Computed values

Compound & Space group & Case & Method & Remark & DOS within ~0.2 eV of E$_F$ [states/eV per atom] \\
\hline
Hf2Si2PI & P4mm & +2% uniaxial strain along [001], other dimensions held & DFT (PBEsol) & doubtful & 0.204 \\
HfNbSiO6 & Imm2 & - & DFT (PBEsol) & - & 0.152 \\